* Si-H bond scission in Si(SiH3)F2-H by OH⁻ and N(CH3)4⁺ in aqueous solution (model of silicon), reactants plus 3 explicit H2O, preformed etchant complex conc. 1 M, associative mechanism: LC-ωPBE-D3(BJ)/SMD//B3LYP-D4 (remark: this method missed its lab check; no saddle was found, so a constrained structure stands in for it) Gibbs energy of activation for TS1 measured from the separated reactants (Si-O formation and H transfer, 25 °C) 31.5 kJ/mol
* reaction of Ga(OH)F(H2O)–NHGa(OH)2(H2O) (model compound for GaN) with HF and the H3O⁺ ion that cleaves the Ga–N linkage in water, 3 extra explicit H2O, [preassociated etchant] = 1 M, via initial coordination of the entering group to the metal: PBE0-D3(BJ)/SMD//B3LYP-D4 (remark: this method missed its lab check; in ωB97M-V/SMD it lies below a neighboring minimum, so is no barrier from that side; includes the metal's uptake of water; the metal may hold too few waters; forms with a further bridge, which can be much lower, were left out) first transition-state free energy referenced to the reactants at infinite separation (gallium–fluorine bond formation, 25 °C) -25.2 kJ/mol